DFT results

ordered Cs$_{1.5}$Rb$_{0.5}$Se (#122) was studied in DFT (r2SCAN) (remark: doubtful), where its directional harmonic mean hole mass ⟨1/m$_{h}$*⟩⁻¹ equals 2.629 m0.